| Compound | Symmetry | Case | Method | Remark | Result |
|---|---|---|---|---|---|
| InGa2As2Sb | Imm2 | (100) surface, 8.4 Å film | r2SCAN | - | surface energy σ 0.5 J/m^2 |
| Ni5Pt5Co2 | C2/m | - | PBEsol | - | N(E) within ~0.4 eV of E_F 1.304 states/eV per atom; degree of spin polarisation around E_F -37.60 %; maximum spin magnetic moment on a single atom 1.897 Bohr magnetons |
| Y2Mg4Ca3 | P-3m1 | (11-20) slab, 11.0 Å film | MS-B86bl | - | N(E) within ~0.2 eV of E_F 1.132 states/eV per atom |
| AlGaBN3 | Cmc21 | Al_{Ga}⁰ center, 24-atom cell, from the pure elements | PET-OMat-S (machine-learned potential) | - | formation energy -2.0 eV |
| AuAsTe | C2/m | (001) surface, 13.1 Å film | r2SCAN | - | work function 4.6 eV |
| SnBa6GeO2 | Fm-3m | - | PBEsol | - | density 5.590 g cm⁻³; ⟨d_NN⟩ 2.912 Å; lattice constant a 10.76 Å; average nearest-neighbor distance around Sn (CN = 12) 3.803 Å; average nearest-neighbor distance around Ge (CN = 12) 3.803 Å |
| Mo2TaTi | P4mm | Mo_{Ti}⁰ center, 32-atom cell | HISS | - | N(E) within ~0.4 eV of E_F 0.730 states/eV per atom |
| TiTa4C5 | R-3m | vanadium replacing tantalum (site 2 of 2), 1 in 16 | N12 | - | N(E) within ~0.4 eV of E_F 0.333 states/eV per atom |
| Ru2Ir9Co | P4/mmm | Rh substituting for Co, 1 in 4 | r2SCAN | doubtful: it includes the strain energy of another functional's geometry | substitution energy E_sub -0.4 eV |
| Ga2AuPt2 | P4/mbm | - | r2SCAN | - | volume 16 A^3/atom |
| ZnCu2IrSc4 | R-3m | - | r2SCAN | - | N(E) within ~0.2 eV of E_F 0.635 states/eV per atom |
| Al5Cu2Co2Ir | C2/m | (0 1 0) slab, 8.0 Å film | MS1 | doubtful: it includes the strain energy of another functional's geometry | surface energy σ 1.9 J/m^2 |
| MgLaNi2As2 | C2/m | In substituting for Mg, 1 in 4 | PET-OMat-S (machine-learned potential) | - | substitution energy E_sub 1.4 eV |
| MoSc2CaO6 | R3 | Sc_{Mo}⁰ center, 40-atom cell | mBEEF | - | total spin moment m_s of the cell 5 Bohr magnetons; maximum spin magnetic moment on a single atom 1.401 Bohr magnetons |
| Cu2Al | - | (001) film, about 11 Å thick, with In for the outermost Al | HISS | - | work function 4.3 eV |
| GaIn2As2Sb | I-4m2 | (1 0 0) slab, 8.6 Å film | HSEsol | - | calculated lowest direct band-gap energy E_dir 1.087 eV |
| Be8Se5O3 | Cm | - | r2SCAN | - | average nearest-neighbor distance around O (CN = 4) 1.769 Å; average nearest-neighbor distance around Se (CN = 4) 2.219 Å |
| Li3NaCs2As2 | Pm | V_{Li}⁰ center (next to 3 As, 1 Li and 2 Na), 32-atom cell, from the pure elements | PET-OMat-S (machine-learned potential) | - | formation energy 0.8 eV |
| Cd3HgSe3Te | P3m1 | neutral Cd vacancy (site 2 of 3), 32-atom cell, from the pure elements | AM05 | doubtful: it includes the strain energy of another functional's geometry | formation energy 2.9 eV |
| PtV2Te6 | C2/m | - | rVV10 | - | formation energy -0.3 eV per atom |
| TaTi2Ge6 | C222 | (0 0 1) slab, 6.7 Å film | PBEsol+DMFT | - | calculated E_gap 0.0 eV |
| TiTa2V3C3 | P3m1 | Mn substituting for V (site 1 of 3), 1 in 12 | HSEsol | - | N(E) within ~0.4 eV of E_F 0.318 states/eV per atom; degree of spin polarisation around E_F -7.83 %; total spin moment m_s of the cell 2.221 Bohr magnetons; maximum spin magnetic moment on a single atom 3.304 Bohr magnetons |
| Au2ScMg | Fm-3m | (1 1 0) slab, 9.3 Å film | r2SCAN | - | N(E) within ~0.2 eV of E_F 0.547 states/eV per atom |
| Al5RuTaTi | P4/mmm | Ta_{Al}⁰ center (next to 8 Al and 4 Ta), 32-atom cell | r2SCAN | - | mean outward relaxation of the nearest neighbours around the defect 0.024 Å; maximum host-atom displacement Δr_max 0.076 Å |
| Bi3ScO6 | P21/c | (0 1 0) slab, 12.3 Å film | HSE12s | doubtful: the cell may not be fully relaxed | ionisation energy 6.2 eV |
| ikunolite (Bi4S3) | R-3m | neutral S vacancy (6-fold site), 28-atom cell, Bi-rich | rVV10 | - | formation energy 1.5 eV |
| WReSe2S2 | - | sheet | TASK | - | N(E) within ~0.4 eV of E_F 0.385 states/eV per atom |
| Pd4Sr2As3 | I-4m2 | (1 0 0) slab, 4.3 Å film | HSE06 | - | calculated E_gap 0.0 eV |
| Ta2WVS8 | P-6m2 | P substituting for S (site 4 of 4), 1 in 24 | r2SCAN-L | - | N(E) within ~0.4 eV of E_F 0.439 states/eV per atom; maximum spin magnetic moment on a single atom 0.981 Bohr magnetons |
| Sn8Ge3Si5 | Pm | As substituting for Si (site 3 of 5), 1 in 10 | LDA | - | N(E) within ~0.4 eV of E_F 0.143 states/eV per atom |
| Al2Ta3C | P4132 | Si_{C} center, 1 in 4 | HSE06 | - | calculated energy of the lowest unoccupied state relative to the highest occupied state 0.000 eV |
| ZnHg7Se4Te4 | P3m1 | - | PBEsol | - | ΔH_mix relative to Zn2SeTe (P3m1) and Hg2SeTe (P3m1) 8.553 meV per atom |